Computed values

DFT-HSE06 run on InGaZnO4 in P2/m, N on O's site next to N on O's site, Ga and Zn ordered in rows, charge -1, spin 1/2, on the O site with 2 Ga and 2 Zn at a mean 2.03 Å and the O site with 2 Ga and 2 Zn at a mean 2.03 Å, about C1 symmetry, nucleus: Zn with 1 N at 1.98 Å and 3 O at 1.98 to 2.01 Å, 1.98 Å from the atom with the most spin (remark: the isotropic part lacks core polarization) finished: principal component of A(⁶⁷Zn) with the smallest absolute value = -21.7 MHz, ⁶⁷Zn HFC tensor eigenvalue of intermediate magnitude = -23.2 MHz, largest-magnitude principal value of the ⁶⁷Zn hyperfine tensor = -26.6 MHz
DFT-HSE06 run on wurtzite ZnO in P63mc, Cu on Zn's site next to Mg on Zn's site, charge +1, spin 1, about C1 symmetry, nucleus: Zn with 4 O at 1.95 to 2.04 Å, 3.29 Å from the atom with the most spin (remark: the isotropic part lacks core polarization) finished: principal component of A(⁶⁷Zn) with the smallest absolute value = -3.06 MHz, ⁶⁷Zn HFC tensor eigenvalue of intermediate magnitude = -3.60 MHz, largest-magnitude principal value of the ⁶⁷Zn hyperfine tensor = -4.63 MHz